## α-cristobalite SiO2(101) with 4.9 single silanols per nm², Mg atom (bonded to 4 N, and to O of the surface) of intact adsorbed bis(N,N'-diisopropylacetamidinato)magnesium, coverage 0.61 per nm²
r2SCAN+rVV10 results
remark: at best metastable, as a reacted form is lower
minimum Mg–N bond length: 2.09 Å
largest bonded Mg–N distance: 2.32 Å
length of the Mg-O bond to the substrate: 2.12 Å
height h above the top non-H atom of the adsorbate-free slab: 1.8 Å

## N_O defect near the interface of SiO₂ with the polar faces of GaN, interface 2 between GaN (N face, (0001̄)) and amorphous SiO₂, 6.0 Å into the SiO₂, 2 Si nearest neighbours
HISS results
remark: one site in one model; a metastable level in HSE06; the same calculation in HSE06 missed its lab check
+1/0 trap level above the GaN valence band edge: 0.81 eV

## HfO₂ (Pca2₁), W-on-Hf substitution (W_Hf), charge -3, spin 1/2, about C1 symmetry, nucleus: Hf with 7 O at 2.03 to 2.28 Å, 3.04 Å from the atom with the most spin
DFT-HSE06 results
remark: hardly checked against measurements for such a metal; the electron may be partly the host's own; the isotropic part lacks core polarization
hafnium-177 hyperfine interaction tensor eigenvalue closest to zero: -9.75 MHz
principal component of A(¹⁷⁷Hf) with the second-largest magnitude: -12.2 MHz
largest-magnitude principal value of the ¹⁷⁷Hf hyperfine tensor: -12.5 MHz

## AlN, Hf-on-Al substitution complexed with a Hf-on-Al substitution (Hf_Al–Hf_Al), charge -2, atom: Al with 4 N at 1.76 to 1.90 Å, 3.4 Å from the defect
DFT-r2SCAN results
ground-state q_Bader(Al): 2.39 e
shift in the QTAIM atomic charge of Al from its value in the defect-free crystal: -0.01 e

## an As dangling bond (backed by two Ga and one As) near the interface of Al2O3 on As-terminated GaAs(001), 1.6 Å into the GaAs from interface 2, the lower As-terminated (001) face of GaAs against Al2O3, total charge 0, reaction: As-H + H2O → As-OH + H2
DFT-HSE06 results
remark: one path at one site in one model; an end point may not be fully relaxed; the path dips below its start; not checked against measurements
energy difference between final and initial states, E_f − E_i: 0.50 eV

## tetragonal SrTiO₃, Tc-on-Ti substitution (Tc_Ti), charge -1, spin 1, about C2h symmetry, nucleus: O with 1 Ti at 1.87 Å, 1 Tc at 2.01 Å and 2 Sr at 2.70 to 2.71 Å, 2.01 Å from the atom with the most spin, mean of 2 alike
r2SCAN on HSE06 geometries results
remark: some of the distortion may be the host's own
C_Q(¹⁷O): -2.05 MHz
spin-up minus spin-down electron count in the atom's Voronoi cell: 0.060 electrons

## monoclinic ZrO₂, Mg-on-Zr substitution complexed with a Ge-on-Zr substitution (Mg_Zr–Ge_Zr), charge -1, spin 1/2, about C1 symmetry, nucleus: Zr with 7 O at 2.04 to 2.29 Å, 6.69 Å from the atom with the most spin
PBEsol on HSE06 geometries results
remark: this charge is never the stable one
e²qQ/h (⁹¹Zr): -24.0 MHz
spin-up minus spin-down electron count in the atom's Voronoi cell: 0.001 electrons

## Ga₂O₃ (amorphous), Ga atom (with a share of the trapped electrons; neighbours O at 1.86, 1.94, 1.98 and 2.26 Å; nearest metal Ga at 2.53 Å; 1.81 Å from the defect) at an O vacancy with one H 3.0 Å away (charge -1; as H on metal; the missing O was bonded to 3 Ga; the metals nearest to the vacant site are Ga at 1.5 Å, Ga at 1.8 Å, Ga at 2.3 Å, Ga at 3.2 Å and Ga at 3.5 Å)
LAK on r2SCAN geometries results
remark: such values missed their lab check; a learned potential made the glass; metals trap two of the electrons; the sign means little, as η is near 1
C_Q (e²qQ/h) of ⁷¹Ga: 13.1 MHz
quadrupolar asymmetry: 0.92

## Pt(111)/w-Al₀.₆₇Sc₀.₃₃N(0001)/Pt(111) capacitor in short circuit, 8 cation planes, ordered alloy with zigzag chains of the minority cation, fcc Pt strained to the film, abrupt single-domain model, first metal plane of the top electrode replaced by Nb, polarization pointing away from the top interface
r2SCAN+rVV10 results
remark: not checked against measurements; an electrode reconstructed
top-interface electron barrier change from the unmodified interface: -1.04 eV

## interstitial C near the interface of SiO2 on the polar faces of 4H-SiC, 6.1 Å into the 4H-SiC from interface 2, the C face, (000-1), of 4H-SiC against SiO2, bonded to 1 C + 2 Si at charge +2, bonded to 4 Si at charge -2
TASK results
remark: one site in one model; a lower state of another sort isn't counted; the defect moves or rebonds away from this site; its depth differs with its charge; the same calculation in HSE06 missed its lab check
-1/-2 CTL referenced to the 4H-SiC VBM: 2.31 eV

## Al(CH₃CH(CH₂)CH₃)2Cp adsorbed on Al-terminated NiAl(100)
rev-vdW-DF2 results
remark: this method missed its lab check on binding energies; a bond is so stretched that an adsorbate may be little more than its pieces; an adsorbate's ring lies on the surface, and has nearly left its metal
G_ads (harmonic), 10 Pa, 200 °C: -1.42 eV
G_ads (harmonic), 10 Pa, 300 °C: -1.08 eV
G_ads (harmonic), 10 Pa, 400 °C: -0.75 eV

## clean (100) surface of TiN, surface Ti atom (bonded to 5 N, and to Cl of the adsorbate; level with the adsorbate-free surface's top heavy atom; one of 2 alike) beside intact adsorbed SOCl2, surface concentration Γ = 0.86 nm⁻²
r2SCAN on r2SCAN+rVV10 geometries results
remark: partly dissociated, with a bond stretched by over 18%; at best metastable, as a reacted form is lower
Bader atomic charge q(Ti) in the electronic ground state: 1.89 e
final-state Bader charge of Ti, including the core-hole charge: 1.51 e

## stibnite (Sb₂S₃), interstitial Pt (Ptᵢ)
r2SCAN+rVV10 results
minimum Pt–S interatomic distance in charge state +4: 2.44 Å
minimum Pt–S interatomic distance in charge state 0: 2.22 Å
minimum Pt–S interatomic distance in charge state -2: 2.40 Å

## indium gallium oxide (amorphous, 1 In per 1 Ga), Ga atom (bonded to 5 O; 3.25 Å from the defect) at an O vacancy (charge +2; the missing O was bonded to 3 In; nearest metals In at 2.7 Å, In at 2.7 Å, Ga at 2.8 Å, In at 2.9 Å and In at 3.2 Å)
LAK on r2SCAN geometries results
remark: such values missed their lab check; a learned potential made the glass
C_Q (e²qQ/h) of ⁷¹Ga: -17.7 MHz

## amorphous In-Zn oxide (In:Zn = 1:1), O atom (bonded to 4 In at 2.13 to 2.40 Å), defect-free, quenched sample 6
HSE06 on r2SCAN geometries results
remark: such values missed their lab check; a learned potential made the glass
¹⁷O quadrupole coupling constant (C_Q): 2.49 MHz

## HfO₂ (polar orthorhombic, No. 29) doped with Ba and Ta on 6.25% and 12.5% of the cation sites respectively, relaxed lattice parameters and positions (zero stress), one Hf₂₆Ta₄Ba₂O₆₄ SQS, no configurational averaging
r2SCAN+rVV10 results
Q_Bader(Ta), mean: 3.03 e
Q_Bader(Hf), mean: 2.73 e
Q_Bader(Ba), mean: 1.53 e
Q_Bader(O), mean: -1.34 e